Calculated properties

- Ba3SnCl8 (space group I4/mmm), 119Sn Mössbauer spectrum: r2SCAN+rVV10 chemical isomer shift of tin relative to SnO2 or CaSnO3 4.38 mm/s, Mössbauer quadrupole splitting of tin 0.00 mm/s, EFG Vzz (Sn) 0.021 ×10²¹ V/m², η of the EFG at Sn 0.00
- Sc3Au2Sn (space group Cmmm), 119Sn Mössbauer spectrum: r2SCAN chemical isomer shift of tin relative to SnO2 or CaSnO3 1.95 mm/s, Mössbauer quadrupole splitting of tin 0.57 mm/s, EFG Vzz (Sn) -6.09 ×10²¹ V/m², η of the EFG at Sn 0.92
- LiMgPtSn (space group F-43m), 119Sn Mössbauer spectrum: r2SCAN chemical isomer shift of tin relative to SnO2 or CaSnO3 1.53 mm/s, Mössbauer quadrupole splitting of tin 0.00 mm/s
- Ca2TiSn2O8 (space group C2/m), 119Sn Mössbauer spectrum: r2SCAN chemical isomer shift of tin relative to SnO2 or CaSnO3 0.20 mm/s, Mössbauer quadrupole splitting of tin -0.57 mm/s, EFG Vzz (Sn) 6.83 ×10²¹ V/m², η of the EFG at Sn 0.04
- Sc6SnSi2Se3 (space group C2/m), 119Sn Mössbauer spectrum: r2SCAN chemical isomer shift of tin relative to SnO2 or CaSnO3 2.02 mm/s, Mössbauer quadrupole splitting of tin -0.87 mm/s, EFG Vzz (Sn) 9.27 ×10²¹ V/m², η of the EFG at Sn 0.92
- YPd7Sn2 (space group I4/mmm), 119Sn Mössbauer spectrum: r2SCAN chemical isomer shift of tin relative to SnO2 or CaSnO3 1.72 mm/s, Mössbauer quadrupole splitting of tin 0.58 mm/s, EFG Vzz (Sn) -6.99 ×10²¹ V/m², η of the EFG at Sn 0.00
- SrAu2GaSn (space group P4/nmm), 119Sn Mössbauer spectrum: r2SCAN chemical isomer shift of tin relative to SnO2 or CaSnO3 2.20 mm/s, Mössbauer quadrupole splitting of tin 1.07 mm/s, EFG Vzz (Sn) -12.9 ×10²¹ V/m², η of the EFG at Sn 0.00
- Ni2SnBi (space group Pmmn), 119Sn Mössbauer spectrum: r2SCAN chemical isomer shift of tin relative to SnO2 or CaSnO3 1.84 mm/s, Mössbauer quadrupole splitting of tin -0.81 mm/s, EFG Vzz (Sn) 9.82 ×10²¹ V/m², η of the EFG at Sn 0.02